Computed values

Q: What does DFT-PBE give for a neutral silver-on-chromium antisite in AgCrSe2 (silver chromium diselenide) (space group R3m) (under +1% of biaxial strain in the (0001) plane, 28-atom cell, from the pure elements)?
A: The formation energy E_f is 1.77 eV.

Q: What does DFT-PBE give for a neutral phosphorus-on-indium antisite in In3AlP4 (space group P-43m) (32-atom cell, from the pure elements)?
A: The formation energy E_f is 2.26 eV.

Q: What does PET-OMat-S (machine-learned potential) give for the neutral tin vacancy in BiSnSbTe4 (space group C2/m) (42-atom cell, from the pure elements) (remark: doubtful: it includes the strain energy of another functional's geometry)?
A: The formation energy E_f is 1.00 eV.

Task: estimate the DFT-PBEsol result for the neutral sodium vacancy in Ti2Na2Sb2O (space group I4/mmm) (35-atom cell, from the pure elements).
Answer: formation energy E_f 0.97 eV

Q: What does PET-MAD-S 1.6 (machine-learned potential) give for a neutral niobium self-interstitial in NbYSi4 (space group Amm2) (30-atom cell, from the pure elements)?
A: The formation energy E_f is 0.77 eV.

Q: What does SevenNet-l3i5 (machine-learned potential) give for the neutral sulfur vacancy (next to 2 Hf and 1 Nb) in a sheet of NbHfS4 (under +1% of biaxial strain in its plane, 36-atom cell, from the pure elements) (remark: doubtful)?
A: The formation energy E_f is 2.51 eV.

Task: estimate the PET-OMAD-S (machine-learned potential) result for the neutral antimony vacancy (next to 4 Al) in Al2GaSb3 (space group P3m1) (24-atom cell, from the pure elements).
Answer: formation energy E_f 3.23 eV

Task: estimate the PBE+D3(BJ) result for a neutral W-on-Nb antisite in NbWS4 (space group P-6m2) (24-atom cell, from the pure elements).
Answer: formation energy E_f 0.54 eV

Q: What does rSCAN give for the neutral hydrogen interstitial in willemite-II silicon nitride (space group I-43d) (28-atom cell, Si-rich) (remark: doubtful: it includes the strain energy of another functional's geometry)?
A: The formation energy E_f is 3.56 eV.

Task: estimate the PBE+D3(BJ) result for the neutral copper interstitial in AlInN2 (space group I-42d) (32-atom cell, from the pure elements) (remark: doubtful: it includes the strain energy of another functional's geometry).
Answer: formation energy E_f 4.32 eV

Q: What does DFT-PBEsol give for the neutral boron vacancy (site 3 of 3) in Al2B3N5 (space group R3m) (40-atom cell, from the pure elements)?
A: The formation energy E_f is 6.99 eV.

Q: What does DFT-r2SCAN give for a neutral aluminum self-interstitial in Al3Hf2 (space group Fdd2) (30-atom cell, Hf-rich)?
A: The formation energy E_f is 4.18 eV.